[r2SCAN + T-matrix] 3C-silicon carbide (F4̄3m, cubic), Nb at the C position, charge state +3, Nb relaxed off-center, resembling an interstitial–vacancy pair (remark: not checked against measurements; the defect's scattering is probably a little low; a charged defect's resonance can depend on the cell's size): ν_res, lowest resonant scattering frequency of phonons, sharp or broad, from phase shifts = 4.7 THz
[r2SCAN+rVV10 on r2SCAN geometries] reconstructed NH₂- and NH-terminated amorphous Si₃N₄ surface with 6.9 HF/nm² added, recoil ejection of SiF2 from the surface, outward momentum normal to the surface imparted to the entire SiF₂ moiety, attached via 2 Si–N bonds with its Si lying 3.41 Å beneath the topmost atom, 1.16 nm² simulation cell, 0 K (remark: not checked against measurements; a learned potential made the glass): rigid separation energy of neutral SiF₂ from the surface (no atoms relaxed) = 8.88 eV
[RPBE at r2SCAN's lattice] HfO2 (Pca21), N on O's site, charge +1, at a 3-fold site of O, C1 symmetry, local vibrational mode: the only one (remark: its lab check passed, but had no case like this; may lie within the host's longitudinal optical band): harmonic vibrational frequency = 783 cm-1
[r2SCAN on PBEsol geometries] hexagonal zirconium (Zr) (P6₃/mmc, hexagonal), molybdenum on the zirconium site at the prism-plane a-type edge dislocation, 1/3⟨11-20⟩(11̄00) slip system, line direction ξ = [0001], 1 defect per 10.2 Å of line length (remark: this method missed its lab check in other metals): dislocation binding energy E_b (E_b > 0 means attraction) = 1.23 eV